Computed values

Compound, Case, Functional, Sn-O distance (bond to the leaving group) [Å], Magnitude of the imaginary frequency [cm-1]
transition state in the aqueous cleavage of the Sn-O bond of SnF3-OSi(OH)3 (a cluster model of a silicate of Sn) by water, "3 further explicit waters, in pure water, hydrolysis; at this point: Sn-O breaks", B3LYP-D4/C-PCM, 2.575, 82